DFT results

witherite (BaCO3) (Pnma) by r²SCAN → phonon free energy at 50 K 93 meV per atom, phonon free energy at 100 K 91 meV per atom, phonon free energy at 200 K 79 meV per atom, phonon free energy at 298 K 59 meV per atom, phonon free energy at 600 K -32 meV per atom, phonon free energy at 1000 K -203 meV per atom